First-principles data

4H-silicon carbide (space group P6_3mc), Al-for-Si substitution, 4H polytype, charge 0, spin 1/2, on the hexagonal site of Si, about C1 symmetry, nucleus: C with 3 Si at 1.85 to 1.86 Å and 1 Al at 1.99 Å, 3.23 Å from the atom with the most spin / r2SCAN on HSE06 geometries (remark: the cell is far too small for this state; sensitive to the k-mesh) / net spin within the atom's Voronoi cell: 0.060 electrons
gallium phosphide (GaP), Ga self-interstitial, charge +2, spin 1/2, about Td symmetry, nucleus: Ga with 4 P at 2.41 Å and 6 Ga at 2.87 Å, part of the defect and with the most spin / HSE06 / net spin within the atom's Voronoi cell: 0.228 electrons / integrated s spin density inside the atomic PAW sphere: 0.269 electrons / l = 1 component of the spin population in the atom's PAW sphere: 0.006 electrons / d-projected spin magnetization within the atom's PAW sphere: -0.002 electrons
silicon (Si), complex of a substitutional B atom and a substitutional In atom, charge -1, spin 1/2, about C3v symmetry, nucleus: Si with 4 Si at 2.36 Å, 6.33 Å from the atom with the most spin, mean of 3 alike / HSE06 / net spin within the atom's Voronoi cell: 0.008 electrons / l = 1 component of the spin population in the atom's PAW sphere: 0.004 electrons
β-Si3N4 (space group P63/m), Al on Si's site next to interstitial O, charge +1, spin 1, about C1 symmetry, nucleus: Si with 4 N at 1.71 to 1.78 Å, 1.78 Å from the atom with the most spin / r2SCAN on HSE06 geometries / net spin within the atom's Voronoi cell: -0.003 electrons
α-quartz SiO2 (space group P3221), C on O's site next to C on O's site, charge +1, spin 1/2, about C1 symmetry, nucleus: Si with 2 O at 1.57 Å and 2 C at 1.82 to 1.87 Å, 1.87 Å from the atom with the most spin / HSE06 (remark: this charge is never the stable one) / net spin within the atom's Voronoi cell: 0.216 electrons / integrated s spin density inside the atomic PAW sphere: 0.001 electrons / l = 1 component of the spin population in the atom's PAW sphere: 0.100 electrons / d-projected spin magnetization within the atom's PAW sphere: 0.034 electrons
monoclinic hafnium oxide (space group P2_1/c), complex of a Si-for-Hf substitution and the O self-interstitial, charge -1, spin 1/2, about C1 symmetry, nucleus: Hf with 7 O at 2.04 to 2.27 Å, 2.14 Å from the atom with the most spin / HSE06 (remark: this charge is never the stable one) / net spin within the atom's Voronoi cell: -0.007 electrons / l = 1 component of the spin population in the atom's PAW sphere: -0.001 electrons / d-projected spin magnetization within the atom's PAW sphere: -0.006 electrons